First-principles data

Ba2Y2O5 (space group C2/m), ion: O, by: vacancy, directions: 3 / a search for hops corrected in HSE06 (with a learned potential, which alone relaxed some or all structures) (remark: here with no correction for the supercell's size) / migration barrier for O by vacancies in all three directions, by HSE06 1.40 eV
BiInO4 (space group Cmmm) / HSE06 (on a learned potential's structures, which DFT didn't relax again where its forces were small, with any size correction from that potential's own relaxations, and in HSE06's lattice) (remark: here with no correction for the supercell's size) / migration barrier for O by vacancies in all three directions, by HSE06 1.24 eV
orthorhombic SrSnO3 (space group Pnma) / a search for hops corrected in HSE06 (with a learned potential, which alone relaxed some or all structures) / migration barrier for O by vacancies in all three directions, by HSE06 0.69 eV
FeTiTaO6 (space group P42nm), ion: O, by: vacancy, directions: 3 / HSE06 (on a learned potential's structures, which DFT didn't relax again where its forces were small, with any size correction from that potential's own relaxations, and in HSE06's lattice) (remark: here with no correction for the supercell's size) / migration barrier for O by vacancies in all three directions, by HSE06 1.56 eV
tetragonal NaTaO3, ion: O, by: vacancy, directions: 3 / a search for hops corrected in HSE06 (with a learned potential, which alone relaxed some or all structures) (remark: here with no correction for the supercell's size) / migration barrier for O by vacancies in all three directions, by HSE06 0.50 eV
Ti3GeO8 (space group C222) / HSE06 (on a learned potential's structures, which DFT didn't relax again where its forces were small, with any size correction from that potential's own relaxations, and in HSE06's lattice) (remark: here with no correction for the supercell's size) / migration barrier for O by vacancies in all three directions, by HSE06 1.60 eV
cubic CaSiO3 perovskite (space group Pm-3m), ion: O, by: vacancy, directions: 3 / a search for hops corrected in HSE06 (with a learned potential, which alone relaxed some or all structures) (remark: here with no correction for the supercell's size) / migration barrier for O by vacancies in all three directions, by HSE06 0.27 eV
MnTaO4 (space group P-1) / HSE06 (on a learned potential's structures, which DFT didn't relax again where its forces were small, with any size correction from that potential's own relaxations, and in HSE06's lattice) (remark: here with no correction for the supercell's size) / migration barrier for O by vacancies in all three directions, by HSE06 2.72 eV